{"compound": "FeMnZr", "space_group": "No. 8", "method": "DFT-PBE", "magnetization M [Bohr magnetons per atom]": 0.0}
{"compound": "Cr₂CaPAs", "space_group": "No. 156", "system": "P = 4 GPa", "method": "DFT-PBE", "magnetization M [Bohr magnetons per atom]": 0.1}